Simulation summary

| Crystal | Symmetry | Case | Method | Remark | Result |
|---|---|---|---|---|---|
| BaAl2O4 | P6322 | +0.75% uniaxial strain along [1-100] | B3LYP+SOC | without LO-TO splitting | highest-frequency Γ mode without LO–TO splitting 958 1/cm |
| HfZrSe10 | Amm2 | - | SCAN+rVV10 | - | volume 26.0 Å³/atom |
| KCl2F | P4/mmm | - | DFT (r2SCAN) | - | volume 24.4 Å³/atom |
| AuCu4In | F-43m | - | PET-OMat-S (machine-learned potential) | - | lowest optical phonon frequency at Γ (imaginary shown as negative) 52.79 1/cm |